Simulation summary

1. hydroxylated (101) face of α-cristobalite SiO$_2$ with 4.9 OH nm⁻² present as single silanols, band of the bend of OH bonded to Si (mixed with the Si-O stretch of OH bonded to Si; motion of the slab's own bonds; the higher in wavenumber of 2 such; one mode per cell) at the reacting site before the step O-MoOCl3* + H → O-MoOCl2* + HCl (earlier: MoOCl4 binds at O-H and loses Cl as HCl), cell area 1.6 nm²: DFT (PBEsol) (remark: not checked against measurements; rough, from few k-points) infrared intensity per cell, sum of the two in-plane polarizations 100 km/mol
2. bare Si(001)-2×1, band of the symmetric Ge-H stretch of GeH2 bonded to two Ge (one mode per cell) at the reacting site after the step Ge2H6(g) → Ge2H5* + H* (at the two atoms of one dimer (bare Si and bare Ge)), cell area 2.4 nm²: rev-vdW-DF2 (remark: not checked against measurements; the product may have lower forms) infrared band strength per cell for out-of-plane polarisation 21 km/mol
3. β-Si$_3$N$_4$(0001) with 6.0 NH$_2$/nm² and 6.0 NH/nm², band of the scissor of NH2 bonded to Si (6 modes per cell) at the reacting site before the step N-H* + HfBr4 → N-HfBr3* + HBr, cell area 1.5 nm²: DFT (PBEsol) (remark: not checked against measurements) infrared band strength per cell for out-of-plane polarisation 180 km/mol
4. amorphous InGaZnO4 with 6.9 OH per nm², band of the Hf-Cl stretch of Cl bonded to Hf (one mode per cell) at the reacting site after the step O-H* + O-HfCl3* → (O)2HfCl2* + HCl (earlier: HfCl4 binds at O-H and loses Cl as HCl), 1.2 nm² cell: r²SCAN+rVV10 (remark: not checked against measurements; one small patch, and a learned potential made the glass; the product may have lower forms; less sure, as it couples to atoms that were held) infrared band strength per cell for out-of-plane polarisation 3.5 km/mol